Simulation summary

Calculations on ordered W0.75Mo0.25O3 [#107] (-2.4% [100] uniaxial strain) with HSE06 (remark: doubtful) yield a k at 589 nm of 0.022.
With PET-OMat-S (machine-learned potential), we obtain for CoNi5Si3 [#119] (fixed CoPt5Si3 cell) a c44 of 40.31 GPa, a ν_VRH of 0.221, a polycrystalline longitudinal elastic wave velocity vl of 4.444 km s⁻¹, a transverse sound velocity vt of the polycrystalline aggregate of 2.659 km s⁻¹ and a Debye temperature ΘD from the average sound velocity of 354.2 K.
Calculations on VWB4 [#47] (-1% [100] uniaxial strain) with r2SCAN+SOC yield an atomic volume of 8 Å³/atom.
With PET-MAD-S 1.6 (machine-learned potential), we obtain for In5N2As2Sb [#160] (-2% [0001] uniaxial strain) an atomic volume of 24 Å³/atom.
Calculations on Ir3Co [#139] (+2% [001] uniaxial strain) with PBEsol+SOC yield a net magnetization of 0.3 μ_B/atom.
With HSE06, we obtain for TiNi6Si [P4/mmm] a lowest optical phonon frequency at Γ (imaginary shown as negative) of 146.2 cm^-1.
With HSE06, we obtain for TiVSi [P4/nmm] an atomic volume of 14 Å³/atom.
With PET-OMat-S (machine-learned potential), we obtain for V3Cr2Al [#123] a c44 of 34.38 GPa, a ν_VRH of 0.359, a polycrystalline longitudinal elastic wave velocity vl of 6.457 km s⁻¹, a transverse sound velocity vt of the polycrystalline aggregate of 3.026 km s⁻¹ and a Debye temperature ΘD from the average sound velocity of 430.4 K.